MS2 run on HfAu₂Al intermetallic [Fm3̄m] finished: density of states within about 0.2 eV of the Fermi level = 0.299 states/eV per atom
PBEsol run on rock salt cesium chloride [Fm3̄m] finished: bulk modulus = 15 GPa [expt.: CsCl (CsCl type, Pm-3m): bulk modulus = 18.2 GPa]
PBEsol run on NbW intermetallic [Pm3̄m] finished: computed band gap = 0.0 eV
PBEsol run on C15 LuNi₂ finished: resistivity at 300 K = 23 μΩ cm
PBEsol run on LaIn₃ intermetallic [Pm3̄m], ε = +4.5% along [110], all other strain components zero finished: density of states within about 0.2 eV of the Fermi level = 0.525 states/eV per atom, mean Fermi velocity = 5.759 10⁵ m/s, Drude plasma energy (mean over directions) = 5.569 eV, resistivity times mean free path, ρλ (mean over directions) = 12.96 10⁻¹⁶ Ω m², uniaxial stress, positive in tension = 3.857 GPa
PBEsol run on delafossite silver indium oxide, ε_biax = -1% in the (0001) plane finished: strain normal to the (0001) plane = 0.562 %
PBE run on ordered AlSb₀.₂₅As₀.₇₅ [I4̄2m] finished: mean electron mass = 0.15 electron masses
PBEsol run on ordered Mg₀.₅Zn₀.₅O [P6̄m2], ε_biax = +1% in the (0001) plane finished: lattice constant a = 3.510 Å, lattice constant c = 4.244 Å, density = 4.463 g/cm³, mean distance to the nearest neighbour = 2.026 Å, shortest distance from O to its first shell of neighbours = 2.026 Å, longest distance from O to its first shell of neighbours = 2.122 Å